Simulation summary

LiLuW2O8 (space group P2/c, No. 13) was studied in r²SCAN, where its electron effective mass along the b axis equals 3.2 mₑ, its me* at 4° from a equals 4.6 mₑ and its conduction-band effective mass at 4° from the normal to the (001) plane equals 11 mₑ.
Cd5Te4S (space group R3m) was studied in r²SCAN+rVV10, where its me* (∥ ab) equals 0.13 mₑ and its electron effective mass along c equals 0.12 mₑ.
KCr3Se3 (space group P63/m, No. 176) was studied in r²SCAN, where its me* (∥ ab) equals 6.2 mₑ and its electron effective mass along c equals 0.42 mₑ.
Cu2ZnO4 (space group P-1, No. 2) was studied in r²SCAN, where its conduction-band effective mass 2° off the ac-plane normal equals 0.80 mₑ, its me* at 5° from a equals 2.0 mₑ and its electron effective mass at 4° from the c axis equals 2.6 mₑ.
C3H9Li2NO7S (space group P-1, No. 2) was studied in r²SCAN+rVV10, where its me* at 2° from a equals 5.3 mₑ and its electron effective mass along an axis tilted 7 degrees from [011] equals 39 mₑ.
SrAuF6 (space group P-1) was studied in r²SCAN, where its electron effective mass along an axis tilted 6 degrees from [011] equals 16 mₑ, its electron effective mass along an axis tilted 12 degrees from [01−1] equals 36 mₑ and its effective electron mass at 6° to the a* axis equals 39 mₑ.
KAgY2F8 (space group Pmmm, No. 47) was studied in r²SCAN, where its electron effective mass along the b axis equals 0.64 mₑ, its electron m* (∥ a) equals 0.73 mₑ and its electron effective mass along c equals 0.96 mₑ.
C22H10Cl4N2 (space group P-1) was studied in r²SCAN+rVV10, where its me* at 13° from a equals 1.6 mₑ, its conduction-band effective mass 14° off the ac-plane normal equals 3.9 mₑ and its conduction-band effective mass at 14° from the normal to the (001) plane equals 12 mₑ.
C13H13NO4 (space group P-1) was studied in r²SCAN+rVV10, where its me* at 3° from a equals 4.0 mₑ and its electron effective mass along an axis tilted 12 degrees from [01−1] equals 21 mₑ.
Ba2TmO3Cl (space group P4/nmm, No. 129) was studied in r²SCAN, where its me* (∥ ab) equals 0.53 mₑ and its electron effective mass along c equals 2.6 mₑ.
Within r²SCAN, SrMg2O3 (space group Immm, No. 71) is found to have an electron m* (∥ a) of 0.36 mₑ, an electron effective mass along c of 0.48 mₑ and an electron effective mass along the b axis of 0.50 mₑ.
Within r²SCAN+rVV10, C34H32CoN6O6 (space group P-1, No. 2) is found to have an electron m* (∥ a) of 2.0 mₑ and an electron effective mass along an axis tilted 10 degrees from [111] of 18 mₑ.
Within r²SCAN, Fr2GeF6 (space group P-3m1, No. 164) is found to have a me* (∥ ab) of 0.47 mₑ and an electron effective mass along c of 0.44 mₑ.
Within r²SCAN+rVV10, Cs2LiGaAs2 (space group Ibam) is found to have an electron effective mass along c of 0.36 mₑ, an electron m* (∥ a) of 0.55 mₑ and an electron effective mass along the b axis of 3.9 mₑ.
Within r²SCAN+rVV10, Y3AlSe6 (space group Cmc21, No. 36) is found to have an electron m* (∥ a) of 0.29 mₑ, an electron effective mass along the b axis of 1.4 mₑ and an electron effective mass along c of 2.6 mₑ.
C5H6O2S3Se (space group P21/c, No. 14) was studied in r²SCAN+rVV10, where its electron effective mass along the b axis equals 2.6 mₑ and its electron effective mass along c equals 2.9 mₑ.
YNi2SbO6 (space group R3, No. 146) was studied in r²SCAN+U, where its me* (∥ ab) equals 0.43 mₑ and its electron effective mass along c equals 0.47 mₑ.
Mg2P2Se6 (space group R-3) was studied in r²SCAN+rVV10, where its me* (∥ ab) equals 0.44 mₑ.
KLiSnCl6 (space group P-31c, No. 163) was studied in r²SCAN+rVV10, where its me* (∥ ab) equals 1.8 mₑ and its electron effective mass along c equals 2.5 mₑ.
TlLa2AgS4 (space group Cmcm, No. 63) was studied in r²SCAN+rVV10, where its electron m* (∥ a) equals 0.46 mₑ and its electron effective mass along the b axis equals 1.1 mₑ.
AgMgP2O7 (space group C2, No. 5) was studied in r²SCAN, where its electron effective mass along an axis tilted 24 degrees from [101] equals 5.0 mₑ, its electron effective mass along the b axis equals 10 mₑ and its electron effective mass along an axis tilted 2 degrees from [10−1] equals 34 mₑ.
Within r²SCAN, KIn3O2F6 (space group P-3m1) is found to have a me* (∥ ab) of 0.48 mₑ and an electron effective mass along c of 0.88 mₑ.
α-TbB3O6 was studied in r²SCAN, where its electron effective mass along the b axis equals 1.4 mₑ, its conduction-band effective mass at 10° from the normal to the (001) plane equals 2.3 mₑ and its me* at 10° from a equals 5.6 mₑ.
C12H14MgN4O10 (space group P-1) was studied in r²SCAN+rVV10, where its electron effective mass along an axis tilted 15 degrees from [110] equals 1.8 mₑ and its electron effective mass along an axis tilted 18 degrees from [1−10] equals 9.6 mₑ.